Relaxed structures from a DFT study of interstitial H near the interface of amorphous Al2O3 on amorphous Si3N4

They can include metastable forms and reference structures, such as a clean host or a free molecule. Learned potentials proposed many of the starting structures, and made any amorphous part.

A periodic cell (Al52HN72O78Si54, charge -1), relaxed in r2SCAN:
257
Lattice="11 0 0 0 11 0 0 0 22.616" pbc="T T T"
Si 5.835 1.154 0.028
O 0.094 4.728 0.221
Si 0.87 6.182 0.159
N 4.519 4.83 0.301
N 10.713 1.928 0.393
N 6.652 2.714 0.395
N 0.101 10.228 0.435
O 0.03 7.518 0.514
Si 10.134 8.87 0.708
N 2.265 3.211 0.812
Si 6.022 4.246 0.798
Al 1.979 9.9 0.766
Al 8.735 2.388 0.951
O 8.644 0.571 1.134
Si 3.136 1.715 1.104
N 2.188 6.019 1.202
Si 3.139 4.597 1.3
N 1.915 0.609 1.377
N 6.931 9.052 1.441
Si 0.242 0.656 1.513
Si 3.277 7.312 1.46
N 8.771 6.027 1.643
N 6.06 0.528 1.679
Si 7.492 10.695 1.944
N 2.46 8.686 2.044
N 9.5 8.988 2.256
N 6.421 4.688 2.397
N 4.658 6.992 2.454
N 4.036 1.856 2.563
Si 8.619 7.49 2.597
Si 5.841 8.326 2.579
N 8.833 3.176 2.682
Si 8.142 4.756 2.669
Si 4.96 0.417 2.972
N 3.661 4.47 2.997
N 4.822 9.598 3.132
N 10.874 0.337 3.157
Si 5.077 5.444 3.208
N 7.081 7.455 3.391
Si 3.172 9.315 3.469
Si 9.671 10.131 3.577
N 8.059 10.767 3.618
Si 3.362 2.919 3.728
N 2.783 10.944 3.907
N 1.674 2.504 3.983
N 9.507 7.212 4.008
Si 1.296 0.839 4.053
N 0.382 4.934 4.124
Si 8.856 3.111 4.433
N 5.614 0.734 4.519
N 8.431 4.978 4.46
Si 10.163 5.827 4.67
Si 7.221 6.405 4.741
N 5.684 5.621 4.826
Si 7.211 0.431 4.958
Si 0.708 3.573 4.979
N 2.736 8.805 5.13
N 10.016 9.512 5.162
N 7.679 2.195 5.29
N 4.02 2.793 5.357
N 10.23 2.805 5.499
Si 9.342 7.963 5.542
Si 2.686 10.511 5.592
N 1.136 0.272 5.705
Si 4.89 1.386 5.882
N 7.652 7.458 6.011
N 10.27 6.693 6.196
N 7.194 10.308 6.337
Si 5.186 5.53 6.444
Si 10.858 10.427 6.36
N 1.491 3.732 6.522
Si 2.944 7.842 6.488
N 3.806 0.284 6.614
Si 3.162 3.443 6.699
N 4.624 7.246 6.723
Si 7.174 2.91 6.804
N 9.718 0.513 7.054
N 3.772 4.96 7.072
Si 7.19 8.663 7.084
N 6.04 1.647 7.183
Si 10.029 2.174 7.169
N 6.273 4.385 7.275
N 1.838 6.742 7.251
Si 8.341 10.703 7.55
Si 0.155 6.512 7.572
N 0.437 9.436 7.629
N 8.762 9.018 7.712
N 8.617 2.892 7.824
N 3.184 8.986 7.852
N 3.486 2.53 8.133
Si 0.866 3.928 8.144
Si 3.523 0.836 8.215
Si 4.553 8.004 8.244
Si 2.919 5.841 8.261
N 0.244 2.382 8.481
N 10.682 5.077 8.475
N 6.179 8.429 8.562
Si 10.15 8.872 8.626
Si 1.819 9.656 8.635
N 2.044 0.325 8.825
Si 6.255 1.131 8.829
Si 6.036 4.076 9.047
N 10.664 7.375 8.97
N 7.605 0.068 9.059
N 2.135 4.6 9.089
N 4.763 0.489 9.376
N 3.818 6.886 9.399
Si 8.292 3.258 9.484
N 6.7 2.564 9.586
Si 3.257 3.432 9.602
N 7.506 4.829 9.585
Si 1.181 1.539 9.684
N 4.662 4.313 10.014
Si 10.581 6.046 9.956
N 9.921 9.803 9.986
Si 6.196 8.453 10.295
N 1.605 9.153 10.272
Si 8.387 10.346 10.437
N 2.332 2.453 10.639
Al 3.071 8.131 10.703
N 9.354 3.091 10.826
O 6.295 6.762 10.849
Si 7.667 5.76 10.904
O 9.217 6.21 10.933
N 4.706 9.117 10.853
Si 4.587 10.863 10.95
N 0.277 0.843 10.984
Al 4.566 5.817 11.046
Si 0.305 10.053 10.964
O 0.721 5.94 11.07
N 7.483 9.059 11.198
Si 9.848 1.617 11.57
N 8.657 0.453 11.673
O 3.257 0.114 11.935
O 3.435 6.921 11.956
N 5.684 0.46 12.123
Al 2.658 1.77 12.317
Al 9.235 4.021 12.434
O 7.669 4.987 12.436
O -0.001 9.594 12.438
O 4.974 5.187 12.79
Al 0.954 5.824 12.77
Al 7.361 0.334 12.893
Al 7.315 8.48 12.976
O 3.996 2.792 13.062
O 9.833 2.346 13.19
O 10.573 4.736 13.267
Al 5.359 1.792 13.432
O 1.999 4.465 13.352
Al 4.752 10.271 13.407
Al 4.31 7.285 13.478
O 6.171 7.261 13.478
O 1.444 1.72 13.716
O 1.161 7.221 13.705
Al 9.944 9.743 13.728
Al 6.501 5.505 13.808
O 8.894 8.281 13.793
O 7.096 1.807 13.923
Al 0.64 3.382 13.921
Al 3.699 4.42 13.936
O 3.939 8.89 13.932
O 6.63 9.871 13.883
O 8.753 10.932 14.257
O 4.474 0.631 14.48
O 3.828 6.184 14.769
Al 8.819 1.728 14.863
O 0.288 9.885 14.895
O 7.894 5.967 15.044
Al 0.895 8.223 15.019
Al 1.013 0.554 15.065
O 5.965 4.284 15.117
Al 8.839 7.418 15.389
O 8.771 3.436 15.504
O 3.412 3.685 15.643
Al 7.489 10.286 15.558
O 10.515 1.272 15.718
O 0.575 3.569 15.692
O 10.549 7.414 15.95
O 2.355 0.14 16.116
Al 4.272 0.285 16.207
Al 7.471 4.577 16.166
Al 3.102 6.784 16.223
O 2.205 8.305 16.195
O 8.121 8.778 16.302
O 6.041 10.746 16.384
O 8.183 0.889 16.451
Al 4.973 3.476 16.515
O 1.763 5.694 16.562
Al 10.093 3.587 16.671
Al 2.004 3.943 16.685
O 4.862 1.779 16.933
Al 0.198 6.325 17.197
Al 6.619 1.323 17.308
O 6.783 3.227 17.336
O 9.832 5.209 17.327
Al 2.361 9.731 17.279
Al 9.938 0.828 17.378
O 6.789 5.724 17.461
O 4.15 6.876 17.616
O 4.016 10.122 17.596
O 9.628 2.508 17.994
O 9.624 10.178 18.011
O 4.52 4.215 18.071
Al 5.858 7.02 18.142
Al 8.261 8.942 18.185
O 1.545 3.424 18.307
O 6.384 8.641 18.252
O 0.515 0.804 18.362
O 1.4 9.272 18.632
O 9.054 7.423 18.739
Al 5.422 10.097 18.679
O 6.712 0.36 18.834
Al 6.305 4.465 18.762
O 0.895 6.447 18.799
Al 9.205 5.756 19.319
Al 3.717 6.205 19.255
Al 0.004 10.27 19.281
Al 1.489 1.922 19.423
O 7.954 4.486 19.453
Al 9.201 3.189 19.565
Al 4.009 3.38 19.62
O 3.281 1.79 19.692
O 5.453 6.146 19.715
O 10.382 4.487 19.758
Al 1.128 4.825 19.935
Al 1.328 7.813 19.885
O 2.971 4.81 19.993
O 3.146 7.687 20.015
O 8.075 9.384 19.981
O 5.679 3.545 20.175
O 4.518 10.164 20.197
Al 7.922 0.189 20.303
O 8.152 2.004 20.298
O 9.812 0.2 20.443
O 10.895 8.753 20.399
Al 9.244 8.147 20.569
O 1.407 0.538 20.71
O 1.065 3.147 20.917
Al 3.304 0.347 20.978
O 9.073 6.428 21.036
H 5.957 1.579 21.129
Al 7.033 3.011 21.225
O 1.157 6.314 21.17
Al 4.102 8.7 21.205
O 5.903 8.062 21.456
Al 10.93 0.512 21.698
O 6.913 10.855 21.838
Al 5.317 6.348 21.941
O 2.822 9.734 21.881
O 8.736 3.699 22.168
O 6.814 5.401 22.342
O 8.877 8.717 22.264
Al 7.075 9.12 22.25
N 4.115 1.154 22.452
Al 8.655 5.454 22.468
Si 0.782 3.244 22.574
O 3.93 7.47 22.555

A periodic cell (Al52HN72O78Si54, charge -1), relaxed in r2SCAN:
257
Lattice="11 0 0 0 11 0 0 0 22.616" pbc="T T T"
Al 8.594 5.667 0.022
Si 0.859 6.166 0.144
Al 5.248 6.689 0.059
Si 5.818 1.129 0.239
N 6.659 2.605 0.232
O 0.102 4.714 0.2
O 6.851 6.013 0.196
N 4.53 4.915 0.349
N 10.694 1.941 0.376
O 0.031 7.528 0.474
N 0.092 10.242 0.46
Si 6.119 4.322 0.555
Si 10.138 8.873 0.74
N 2.285 3.23 0.776
Al 1.964 9.915 0.771
Al 8.659 2.403 0.935
O 8.609 0.559 1.118
Si 3.153 1.748 1.076
N 1.931 0.636 1.347
Si 3.153 4.615 1.303
N 2.128 6 1.262
N 6.902 9.162 1.379
Si 0.252 0.684 1.513
Si 3.135 7.344 1.514
N 6.056 0.571 1.826
N 8.938 6.021 1.81
Si 7.493 10.713 1.986
N 2.349 8.709 2.128
N 4.737 6.989 2.204
N 6.483 4.587 2.304
N 9.561 8.934 2.317
Si 5.845 8.386 2.506
N 4.021 1.878 2.556
N 8.858 3.12 2.691
Si 8.183 4.708 2.684
Si 8.655 7.482 2.674
Si 4.875 0.412 3.049
N 3.688 4.502 2.999
Si 5.175 5.397 3.109
N 4.771 9.583 3.113
N 10.903 0.337 3.162
N 7.053 7.515 3.328
Si 3.13 9.341 3.501
Si 9.703 10.117 3.607
N 8.087 10.755 3.639
Si 3.372 2.955 3.722
N 2.826 10.996 3.928
N 1.675 2.551 3.976
Si 1.307 0.883 4.065
N 0.371 5.012 4.209
N 9.283 7.185 4.197
Si 8.868 3.073 4.434
N 8.437 4.907 4.495
N 5.603 0.704 4.555
N 5.719 5.67 4.746
Si 7.289 6.476 4.691
Si 10.093 5.82 4.769
Si 7.213 0.424 4.964
Si 0.71 3.612 4.992
N 2.718 8.838 5.149
N 10.046 9.493 5.181
N 7.694 2.158 5.294
N 4.025 2.787 5.352
N 10.252 2.79 5.497
Si 2.7 10.54 5.617
N 1.152 0.294 5.707
Si 9.269 8.012 5.723
Si 4.898 1.393 5.904
N 7.56 7.466 6.055
N 10.22 6.704 6.28
N 7.194 10.307 6.344
Si 5.214 5.542 6.373
Si 10.883 10.429 6.359
N 1.504 3.734 6.532
Si 2.942 7.852 6.493
N 3.82 0.288 6.638
Si 3.177 3.45 6.695
N 4.625 7.26 6.707
Si 7.191 2.906 6.792
N 3.802 4.969 7.035
N 9.737 0.507 7.055
Si 7.133 8.678 7.105
N 6.053 1.649 7.189
Si 10.047 2.171 7.165
N 6.286 4.381 7.234
N 1.847 6.737 7.241
Si 8.363 10.691 7.532
Si 0.175 6.506 7.602
N 8.797 8.978 7.636
N 0.452 9.437 7.631
N 8.633 2.888 7.814
N 3.19 8.985 7.859
N 3.503 2.534 8.13
Si 3.535 0.843 8.232
Si 0.881 3.926 8.151
Si 2.946 5.835 8.236
Si 4.555 7.997 8.242
N 0.257 2.379 8.478
N 10.697 5.071 8.497
N 6.17 8.444 8.583
Si 10.166 8.858 8.619
Si 1.83 9.658 8.643
N 2.055 0.325 8.829
Si 6.272 1.122 8.827
N 7.612 0.032 9.038
Si 6.049 4.072 9.014
N 10.7 7.377 8.997
N 2.161 4.603 9.075
N 4.778 0.486 9.383
N 3.826 6.879 9.39
Si 8.306 3.26 9.471
N 6.718 2.559 9.574
Si 3.27 3.431 9.599
N 7.518 4.831 9.553
Si 1.186 1.536 9.683
N 4.681 4.308 9.994
Si 10.586 6.04 9.971
N 9.908 9.79 9.968
Si 6.187 8.444 10.314
N 1.605 9.15 10.274
Si 8.381 10.333 10.433
N 2.334 2.455 10.632
Al 3.065 8.118 10.702
N 9.362 3.089 10.816
O 6.298 6.751 10.839
Si 7.671 5.747 10.884
O 9.212 6.221 10.925
N 4.697 9.103 10.863
N 0.271 0.829 10.967
Al 4.565 5.807 11.031
Si 0.296 10.044 10.954
Si 4.585 10.848 10.951
O 0.725 5.918 11.078
N 7.479 9.052 11.208
N 8.642 0.455 11.649
Si 9.844 1.605 11.553
O 3.249 0.106 11.915
O 3.427 6.903 11.945
N 5.683 0.427 12.127
Al 2.664 1.756 12.305
Al 9.229 3.992 12.44
O 7.663 4.957 12.403
O 10.975 9.579 12.421
O 4.965 5.173 12.765
Al 0.95 5.797 12.775
Al 7.362 0.295 12.884
O 4.009 2.766 13.039
Al 7.315 8.45 12.983
O 9.839 2.311 13.17
O 2.002 4.435 13.324
O 10.573 4.704 13.264
Al 5.363 1.762 13.429
Al 4.76 10.236 13.409
O 6.161 7.237 13.466
Al 4.298 7.256 13.474
O 1.447 1.685 13.696
O 1.143 7.197 13.706
Al 9.946 9.699 13.731
Al 6.5 5.477 13.773
O 8.891 8.247 13.799
O 7.099 1.764 13.916
Al 0.651 3.348 13.897
Al 3.7 4.393 13.912
O 3.931 8.863 13.926
O 6.622 9.836 13.891
O 8.749 10.887 14.237
O 4.476 0.6 14.476
Al 8.818 1.679 14.834
O 3.817 6.153 14.761
O 0.288 9.851 14.89
O 7.912 5.923 14.973
Al 0.885 8.186 15.032
Al 1.012 0.525 15.05
O 5.972 4.237 15.053
O 8.785 3.386 15.438
Al 8.831 7.373 15.391
O 3.408 3.636 15.593
Al 7.478 10.242 15.563
O 10.506 1.226 15.703
O 0.603 3.511 15.665
O 10.537 7.388 15.961
O 2.345 0.114 16.113
Al 7.5 4.533 16.103
Al 4.263 0.255 16.2
Al 3.096 6.75 16.227
O 2.198 8.274 16.192
O 8.107 8.732 16.316
O 8.177 0.841 16.431
Al 4.982 3.442 16.448
O 6.036 10.708 16.405
Al 10.104 3.538 16.608
O 1.756 5.657 16.554
Al 2.023 3.91 16.669
O 4.862 1.751 16.909
O 9.815 5.147 17.244
Al 0.175 6.255 17.178
Al 6.614 1.313 17.294
O 6.802 3.199 17.273
Al 2.352 9.697 17.273
Al 9.904 0.776 17.357
O 6.835 5.681 17.353
O 4.151 6.879 17.598
O 4.005 10.093 17.581
O 9.598 2.473 17.938
O 4.484 4.183 17.969
Al 5.886 6.973 18.028
O 9.554 10.153 18.072
Al 8.203 8.924 18.227
O 0.465 0.777 18.348
O 1.504 3.399 18.284
O 6.371 8.616 18.261
O 1.377 9.257 18.625
Al 6.267 4.44 18.701
Al 5.412 10.085 18.66
O 6.723 0.365 18.836
O 0.83 6.425 18.788
O 8.969 7.421 18.831
Al 3.819 6.191 19.302
Al 10.996 10.261 19.3
Al 1.441 1.904 19.405
Al 9.192 3.187 19.467
Al 4.003 3.315 19.506
O 7.905 4.466 19.51
Al 9.143 5.776 19.473
O 5.566 6.038 19.518
O 3.222 1.751 19.653
O 10.345 4.488 19.751
O 5.704 3.188 19.927
Al 1.133 4.811 19.898
O 2.993 4.775 19.926
Al 1.31 7.779 19.858
O 3.14 7.668 19.996
O 7.946 9.399 20.13
O 4.481 10.17 20.161
Al 7.897 0.272 20.304
O 8.197 2.074 20.378
O 10.88 8.743 20.4
O 9.763 0.177 20.459
Al 9.219 8.187 20.629
O 1.347 0.525 20.689
Al 3.296 0.362 20.949
O 1.051 3.142 20.891
Al 7.105 3.276 21.144
O 9.08 6.473 21.13
O 1.17 6.289 21.157
Al 4.027 8.716 21.191
H 6.294 4.555 21.584
O 5.736 8.171 21.617
Al 10.891 0.511 21.704
O 6.737 0.062 21.787
O 2.801 9.811 21.878
Al 7.04 9.25 22.16
O 8.866 8.774 22.314
N 4.169 1.197 22.41
O 8.6 3.919 22.367
Si 0.786 3.247 22.551
O 3.662 7.587 22.594

A periodic cell (Al52HN72O78Si54, charge -1), relaxed in r2SCAN:
257
Lattice="11 0 0 0 11 0 0 0 22.616" pbc="T T T"
Si 0.869 6.189 0.136
N 6.588 2.664 0.221
O 0.114 4.721 0.181
Si 5.803 1.119 0.267
N 4.503 4.84 0.273
N 10.665 1.949 0.429
N 0.161 10.27 0.425
O 0.024 7.534 0.487
Si 10.162 8.916 0.687
N 2.254 3.225 0.8
Si 5.972 4.185 0.759
Al 8.783 2.355 0.941
Al 1.99 9.973 0.919
O 8.6 0.546 1.135
Si 3.084 1.72 1.124
N 2.183 6.037 1.19
Si 3.127 4.61 1.293
Si 3.299 7.314 1.435
N 6.905 9.109 1.372
Si 0.136 0.669 1.52
N 8.798 6.002 1.643
N 6.049 0.547 1.839
N 1.854 0.66 1.789
Si 7.478 10.676 1.997
N 2.525 8.686 2.092
N 9.52 8.977 2.242
N 6.429 4.646 2.336
N 4.711 6.977 2.386
N 4.056 1.898 2.547
Si 5.907 8.301 2.529
Si 8.713 7.454 2.599
N 8.825 3.142 2.673
Si 8.147 4.722 2.653
N 3.67 4.5 2.985
Si 4.854 0.378 3.095
N 10.824 0.327 3.161
Si 5.102 5.443 3.169
N 4.932 9.52 3.207
N 7.148 7.423 3.33
Si 3.297 9.226 3.524
Si 9.677 10.111 3.588
N 8.06 10.724 3.644
Si 3.388 2.948 3.723
Si 1.459 0.783 3.764
N 3.041 10.926 3.911
N 1.729 2.483 3.97
N 9.586 7.186 4.001
N 0.407 4.882 4.113
Si 8.88 3.09 4.427
N 8.443 4.965 4.436
N 5.626 0.737 4.565
Si 10.203 5.787 4.669
Si 7.247 6.403 4.711
N 5.704 5.63 4.793
Si 7.221 0.422 4.971
Si 0.743 3.515 4.967
N 2.771 8.792 5.147
N 10.04 9.482 5.156
N 7.703 2.184 5.29
N 4.053 2.813 5.359
N 1.197 0.211 5.52
N 10.248 2.798 5.497
Si 9.386 7.936 5.536
Si 2.748 10.52 5.579
Si 4.911 1.406 5.91
N 7.682 7.462 5.976
N 10.292 6.653 6.198
N 7.225 10.305 6.347
Si 10.935 10.431 6.288
Si 5.212 5.525 6.424
N 1.512 3.719 6.521
Si 2.972 7.836 6.505
N 3.828 0.294 6.633
Si 3.183 3.445 6.7
N 4.656 7.239 6.72
Si 7.205 2.907 6.799
N 9.78 0.498 7.022
N 3.802 4.957 7.071
Si 7.229 8.659 7.072
N 6.07 1.654 7.194
Si 10.057 2.162 7.158
N 6.305 4.387 7.262
N 1.867 6.734 7.256
Si 8.399 10.692 7.533
Si 0.185 6.497 7.572
N 0.489 9.447 7.596
N 8.801 9.003 7.699
N 8.646 2.881 7.819
N 3.226 8.977 7.865
N 3.514 2.532 8.137
Si 0.89 3.92 8.144
Si 3.549 0.84 8.226
Si 4.593 7.991 8.245
Si 2.95 5.834 8.264
N 0.268 2.374 8.48
N 10.709 5.072 8.484
N 6.219 8.417 8.558
Si 10.199 8.88 8.598
Si 1.854 9.655 8.63
N 2.073 0.323 8.833
Si 6.295 1.126 8.827
N 7.651 0.066 9.042
Si 6.061 4.072 9.04
N 10.699 7.379 8.958
N 2.161 4.594 9.089
N 4.798 0.487 9.373
N 3.852 6.876 9.402
Si 8.319 3.259 9.475
N 6.73 2.562 9.587
Si 3.283 3.429 9.606
N 7.53 4.83 9.582
Si 1.204 1.536 9.685
N 4.69 4.307 10.017
Si 10.606 6.054 9.951
N 9.957 9.804 9.966
Si 6.226 8.451 10.29
N 1.632 9.149 10.27
Si 8.422 10.341 10.422
N 2.355 2.448 10.64
Al 3.097 8.123 10.698
N 9.379 3.092 10.816
N 4.733 9.112 10.848
Si 7.688 5.761 10.902
O 9.239 6.21 10.93
O 6.319 6.762 10.855
Si 4.609 10.857 10.938
N 0.302 0.839 10.99
Al 4.59 5.812 11.05
Si 0.329 10.047 10.962
O 0.745 5.949 11.066
N 7.511 9.061 11.197
Si 9.867 1.615 11.559
N 8.677 0.453 11.659
O 3.28 0.101 11.938
O 3.458 6.915 11.958
N 5.698 0.461 12.109
Al 2.663 1.756 12.317
Al 9.241 4.023 12.419
O 7.682 4.996 12.444
O 10.999 9.586 12.433
O 4.986 5.168 12.802
Al 0.954 5.822 12.767
Al 7.37 0.321 12.871
Al 7.312 8.473 12.974
O 3.997 2.784 13.066
O 9.842 2.351 13.177
O 1.995 4.46 13.349
O 10.572 4.74 13.254
Al 5.367 1.786 13.415
Al 4.738 10.273 13.382
Al 4.31 7.287 13.491
O 6.169 7.255 13.483
O 1.442 1.714 13.711
O 1.147 7.217 13.704
Al 9.94 9.731 13.722
Al 6.501 5.501 13.825
O 8.881 8.274 13.815
O 7.105 1.809 13.893
Al 0.623 3.371 13.897
Al 3.693 4.414 13.927
O 3.936 8.893 13.922
O 6.617 9.864 13.872
O 8.738 10.916 14.237
O 4.493 0.626 14.47
Al 8.796 1.73 14.825
O 3.836 6.178 14.783
O 0.27 9.873 14.906
Al 0.894 8.211 15.025
Al 0.99 0.551 15.059
O 7.861 5.983 15.096
O 5.962 4.285 15.156
Al 8.817 7.433 15.42
O 8.741 3.435 15.489
Al 7.46 10.267 15.543
O 3.397 3.683 15.639
O 10.468 1.278 15.662
O 0.544 3.573 15.668
O 10.534 7.411 15.96
O 2.36 0.121 16.068
Al 4.261 0.258 16.191
Al 7.468 4.582 16.198
Al 3.108 6.765 16.245
O 2.242 8.294 16.153
O 8.084 8.78 16.339
O 8.147 0.877 16.416
O 6.017 10.703 16.397
Al 4.948 3.459 16.507
Al 10.066 3.573 16.649
O 1.744 5.691 16.553
Al 1.974 3.94 16.651
O 4.861 1.761 16.903
Al 0.165 6.293 17.181
Al 2.326 9.72 17.247
Al 9.873 0.805 17.316
Al 6.596 1.288 17.301
O 9.769 5.198 17.315
O 6.806 3.191 17.355
O 6.77 5.684 17.577
O 3.969 10.141 17.624
O 4.121 6.827 17.68
O 9.587 2.491 17.973
O 0.488 0.786 18.141
O 4.531 4.147 18.096
O 9.516 10.221 18.08
Al 8.172 8.985 18.239
O 1.501 3.397 18.255
Al 5.82 6.982 18.262
O 6.32 8.628 18.338
O 1.26 9.176 18.482
Al 6.287 4.317 18.747
Al 5.359 10.114 18.736
O 0.843 6.409 18.788
O 8.937 7.452 18.809
O 6.682 0.372 18.851
Al 1.475 1.842 19.252
Al 3.612 6.256 19.333
Al 0.028 10.319 19.258
Al 9.133 5.776 19.372
Al 9.216 3.141 19.551
O 7.891 4.46 19.598
O 3.214 1.816 19.749
Al 3.984 3.379 19.667
O 10.319 4.498 19.745
Al 1.24 7.822 19.826
Al 1.069 4.797 19.934
O 5.33 6.164 19.858
O 2.909 4.795 19.98
O 3.048 7.767 20.025
O 8.004 9.464 20.098
O 5.671 3.424 20.199
O 4.435 10.202 20.234
O 1.367 0.24 20.284
Al 7.948 0.297 20.329
O 8.081 2.085 20.349
O 10.854 8.781 20.381
O 9.859 0.328 20.477
Al 9.214 8.195 20.6
O 0.96 3.072 20.866
Al 3.186 0.386 21.049
O 1.12 6.31 21.141
O 9.056 6.461 21.076
Al 7.19 3.391 21.221
Al 4.04 8.752 21.245
O 5.886 8.117 21.469
Al 0.184 0.58 21.629
O 6.744 0.068 21.809
Al 5.314 6.354 21.861
O 2.822 9.805 22.024
H 1.775 1.181 22.165
O 8.763 3.729 22.244
O 6.817 5.267 22.215
Al 7.057 9.247 22.172
O 8.883 8.801 22.272
N 4.146 1.159 22.49
Al 8.701 5.477 22.506
O 3.9 7.459 22.511
Si 0.777 3.205 22.551
